Simulation summary

monoclinic Na3Ag3CuCl8 (C2/m) was studied in r2SCAN meta-GGA, where its calculated least direct gap equals 0.46 eV. triclinic NaH2As3O9 (P-1) was studied in HSE06 hybrid DFT, where its calculated least direct gap equals 5.05 eV and its calculated band gap with spin-orbit coupling equals 5.05 eV.